Computed values

RPBE gives the LuCoNi(011) surface (space group No. 74) (remark: on (011), nearest to Co and Ni) a barrier to splitting gaseous N2 in RPBE of 0.28 eV, a barrier to splitting adsorbed N2 in RPBE of 1.41 eV, a transition-state energy for splitting N2 in RPBE of 0.28 eV and an energy of N2's fragments side by side in RPBE of -0.92 eV.
RPBE predicts that the LiMgHfPd(001) surface (space group No. 129) has a barrier to splitting gaseous N2 in RPBE of 1.12 eV, a barrier to splitting adsorbed N2 in RPBE of 1.57 eV, a transition-state energy for splitting N2 in RPBE of 1.12 eV and an adsorption energy of whole N2 in RPBE of -0.45 eV.
RPBE predicts that the NbGa2(116) surface (space group No. 141) has a barrier to splitting gaseous N2 in RPBE of 1.27 eV, a barrier to splitting adsorbed N2 in RPBE of 1.74 eV, a transition-state energy for splitting N2 in RPBE of 1.27 eV, an adsorption energy of whole N2 in RPBE of -0.47 eV and an energy of N2's fragments side by side in RPBE of -0.59 eV.
RPBE predicts that the CaLaIr2P(11-1) surface (space group No. 5) has a barrier to splitting gaseous N2 in RPBE of 0.21 eV, a barrier to splitting adsorbed N2 in RPBE of 1.20 eV, a transition-state energy for splitting N2 in RPBE of 0.21 eV, an adsorption energy of whole N2 in RPBE of -0.99 eV and an energy of N2's fragments side by side in RPBE of -0.31 eV.
RPBE gives the ThCr2Si2-type SmIr2Si2(001) surface a barrier to splitting gaseous N2 in RPBE of 0.55 eV, a barrier to splitting adsorbed N2 in RPBE of 0.72 eV, a transition-state energy for splitting N2 in RPBE of 0.55 eV, an adsorption energy of whole N2 in RPBE of -0.17 eV and an energy of N2's fragments side by side in RPBE of -2.11 eV.
RPBE predicts that the (101) surface of ScOsSi (space group Pnma) (remark: on (101), nearest to Os) has a barrier to splitting gaseous N2 in RPBE of 0.13 eV, a barrier to splitting adsorbed N2 in RPBE of 1.12 eV, a transition-state energy for splitting N2 in RPBE of 0.13 eV and an energy of N2's fragments side by side in RPBE of -1.73 eV.
RPBE gives the La2RhPd(001) surface (space group No. 38) a barrier to splitting gaseous N2 in RPBE of 1.01 eV, a transition-state energy for splitting N2 in RPBE of 1.01 eV and an energy of N2's fragments side by side in RPBE of -0.51 eV.
RPBE predicts that the (010) surface of TbNiGa2 (space group Cmcm) (remark: on (010), nearest to Ga) has a barrier to splitting gaseous N2 in RPBE of 1.24 eV, a barrier to splitting adsorbed N2 in RPBE of 1.51 eV, a transition-state energy for splitting N2 in RPBE of 1.24 eV and an energy of N2's fragments side by side in RPBE of 0.10 eV.
RPBE gives the CePtGa2(010) surface (space group No. 63) (remark: on (010), nearest to Ga) a barrier to splitting gaseous N2 in RPBE of 0.98 eV, a barrier to splitting adsorbed N2 in RPBE of 1.18 eV, a transition-state energy for splitting N2 in RPBE of 0.98 eV and an energy of N2's fragments side by side in RPBE of -0.03 eV.
RPBE predicts that the (001) surface of TbRuSi (space group P4/nmm) (remark: on (001), nearest to Si) has a barrier to splitting gaseous N2 in RPBE of 0.64 eV, a barrier to splitting adsorbed N2 in RPBE of 0.95 eV, a transition-state energy for splitting N2 in RPBE of 0.64 eV and an energy of N2's fragments side by side in RPBE of -0.78 eV.
RPBE gives the LuOsSi(101) surface (space group No. 62) (remark: on (101), nearest to Os and Si) a barrier to splitting gaseous N2 in RPBE of 0.47 eV, a barrier to splitting adsorbed N2 in RPBE of 1.30 eV, a transition-state energy for splitting N2 in RPBE of 0.47 eV and an energy of N2's fragments side by side in RPBE of -1.11 eV.
RPBE gives the YMn2Si2(001) surface (space group No. 139) (remark: on the Y side of (001), nearest to Si) a barrier to splitting gaseous N2 in RPBE of 0.48 eV, a barrier to splitting adsorbed N2 in RPBE of 0.76 eV, a transition-state energy for splitting N2 in RPBE of 0.48 eV and an energy of N2's fragments side by side in RPBE of -0.04 eV.
RPBE gives the NdZnGa(0001) surface (space group No. 186) (remark: on the Nd side of (0001), with the saddle 0.57 eV below the gas) a barrier to splitting gaseous N2 in RPBE of 0.00 eV.
RPBE predicts that the Ru5Ir3B4(0001) surface (space group No. 187) (remark: on the first side of (0001), nearest to Ir) has a barrier to splitting gaseous N2 in RPBE of 2.31 eV, a barrier to splitting adsorbed N2 in RPBE of 2.65 eV, a transition-state energy for splitting N2 in RPBE of 2.31 eV and an energy of N2's fragments side by side in RPBE of 0.43 eV.
RPBE gives the ZrIrSn(11-21) surface (space group No. 189) (remark: on the IrSn side of (11−21), nearest to Ir and Zr) a barrier to splitting gaseous N2 in RPBE of 1.17 eV, a barrier to splitting adsorbed N2 in RPBE of 1.59 eV and a transition-state energy for splitting N2 in RPBE of 1.17 eV.
RPBE predicts that the OsRh6Ir4(51-1) surface (space group No. 12) has a barrier to splitting gaseous N2 in RPBE of 1.91 eV, a barrier to splitting adsorbed N2 in RPBE of 2.16 eV, a transition-state energy for splitting N2 in RPBE of 1.91 eV, an adsorption energy of whole N2 in RPBE of -0.25 eV and an energy of N2's fragments side by side in RPBE of 0.26 eV.
RPBE gives the CaY2SnC(001) surface (space group No. 123) (remark: on the Y2C side of (001), nearest to C and Y) a barrier to splitting gaseous N2 in RPBE of 0.56 eV and an energy of N2's fragments side by side in RPBE of -2.35 eV.
RPBE predicts that the LaZnGa(101) surface (space group No. 62) (remark: on (101), nearest to Ga and Zn) has a barrier to splitting gaseous N2 in RPBE of 0.91 eV, a barrier to splitting adsorbed N2 in RPBE of 1.15 eV and a transition-state energy for splitting N2 in RPBE of 0.91 eV.
RPBE gives the ThRu2B2(111) surface (space group No. 70) (remark: on (111), nearest to B and Ru) a barrier to splitting gaseous N2 in RPBE of 0.58 eV, a barrier to splitting adsorbed N2 in RPBE of 1.17 eV, a transition-state energy for splitting N2 in RPBE of 0.58 eV and an energy of N2's fragments side by side in RPBE of -0.73 eV.
RPBE predicts that the WIr2(001) surface (space group No. 63) has a barrier to splitting gaseous N2 in RPBE of 1.18 eV, a barrier to splitting adsorbed N2 in RPBE of 1.62 eV, a transition-state energy for splitting N2 in RPBE of 1.18 eV, an adsorption energy of whole N2 in RPBE of -0.44 eV and an energy of N2's fragments side by side in RPBE of -1.82 eV.
RPBE gives the La2Pd2Pb(201) surface (space group No. 127) a barrier to splitting gaseous N2 in RPBE of 1.50 eV, a barrier to splitting adsorbed N2 in RPBE of 1.62 eV, a transition-state energy for splitting N2 in RPBE of 1.50 eV, an adsorption energy of whole N2 in RPBE of -0.12 eV and an energy of N2's fragments side by side in RPBE of -0.02 eV.
RPBE gives the (110) surface of Ho2IrPt (space group P4/mmm) a barrier to splitting gaseous N2 in RPBE of 1.09 eV, a barrier to splitting adsorbed N2 in RPBE of 1.24 eV, a transition-state energy for splitting N2 in RPBE of 1.09 eV, an adsorption energy of whole N2 in RPBE of -0.15 eV and an energy of N2's fragments side by side in RPBE of -0.39 eV.
RPBE predicts that the La2PdAu(001) surface (space group No. 38) has a barrier to splitting gaseous N2 in RPBE of 0.33 eV, a barrier to splitting adsorbed N2 in RPBE of 0.73 eV, a transition-state energy for splitting N2 in RPBE of 0.33 eV, an adsorption energy of whole N2 in RPBE of -0.40 eV and an energy of N2's fragments side by side in RPBE of -0.98 eV.
RPBE predicts that the (112) surface of LaIrSi (space group I41md) has a barrier to splitting gaseous N2 in RPBE of 1.19 eV, a transition-state energy for splitting N2 in RPBE of 1.19 eV and an energy of N2's fragments side by side in RPBE of 0.55 eV.
RPBE gives the LaNi2P2(103) surface (space group No. 139) a barrier to splitting gaseous N2 in RPBE of 2.65 eV, a barrier to splitting adsorbed N2 in RPBE of 2.75 eV, a transition-state energy for splitting N2 in RPBE of 2.65 eV, an adsorption energy of whole N2 in RPBE of -0.10 eV and an energy of N2's fragments side by side in RPBE of 0.94 eV.
RPBE predicts that the (111) surface of NdCoC2 (space group Amm2) (remark: on the Co side of (111), nearest to C and Co) has a barrier to splitting gaseous N2 in RPBE of 2.19 eV, a barrier to splitting adsorbed N2 in RPBE of 3.10 eV, a transition-state energy for splitting N2 in RPBE of 2.19 eV and an energy of N2's fragments side by side in RPBE of 0.88 eV.